{"compound": "rhombohedral HfGeO4", "space_group": "R-3m", "method": "DFT-r2SCAN", "hole conductivity effective mass (directional harmonic mean) [m_0]": 0.959}
{"compound": "stannite CuZn2GaS4", "system": "uniaxially strained by +2% along [001]", "method": "PBE+rVV10L", "hole conductivity effective mass (directional harmonic mean) [m_0]": 0.417}
{"compound": "α-Si3N4", "method": "DFT-PBEsol", "remark": "doubtful", "hole conductivity effective mass (directional harmonic mean) [m_0]": 1.382}
{"compound": "Ba2ScNbO6", "space_group": "P4/mmm", "method": "DFT-PBE", "remark": "doubtful", "hole conductivity effective mass (directional harmonic mean) [m_0]": 1.709}
{"compound": "orthorhombic Y2AlN3", "space_group": "Immm", "method": "DFT-r2SCAN", "hole conductivity effective mass (directional harmonic mean) [m_0]": 0.442, "isotropic shear modulus μ (Hill approximation) [GPa]": 96.76, "E_VRH [GPa]": 246.2, "Voigt-Reuss-Hill Poisson ratio ν_VRH": 0.272, "longitudinal wave speed c_L in a polycrystal [km/s]": 7.595}
{"compound": "rhombohedral ordered Sc0.5Ga0.5N", "space_group": "R-3m", "method": "DFT (LDA)", "hole conductivity effective mass (directional harmonic mean) [m_0]": 0.656}
{"compound": "orthorhombic ordered Sn0.25Ge0.75O2", "space_group": "Cmmm", "system": "uniaxially strained by +1.2% along [010]", "method": "DFT-PBEsol", "hole conductivity effective mass (directional harmonic mean) [m_0]": 1.372, "strain energy per atom [meV atom⁻¹]": 1.671, "uniaxial normal stress (compression negative) [GPa]": 4.682}
{"compound": "thortveitite-type Cd2As2O7", "space_group": "C2/m", "method": "DFT-r2SCAN", "hole conductivity effective mass (directional harmonic mean) [m_0]": 1.587}
{"compound": "rhombohedral MgPbS2", "space_group": "R3m", "method": "DFT-PBE", "hole conductivity effective mass (directional harmonic mean) [m_0]": 0.790}
{"compound": "rhombohedral ordered LiTa0.5Nb0.5O3", "space_group": "R3", "system": "under biaxial strain of +2.25% in the (11-20) plane", "method": "DFT (LDA)", "hole conductivity effective mass (directional harmonic mean) [m_0]": 1.802}
{"compound": "matlockite-type BaFCl", "space_group": "P4/nmm", "system": "uniaxially strained by +1% along [110], zero transverse strain", "method": "AM05", "hole conductivity effective mass (directional harmonic mean) [m_0]": 1.596, "strain energy per atom [meV atom⁻¹]": 0.305, "uniaxial normal stress (compression negative) [GPa]": 0.646}
{"compound": "La3Al3N2O6", "space_group": "Cm", "method": "DFT-PBEsol", "hole conductivity effective mass (directional harmonic mean) [m_0]": 3.691}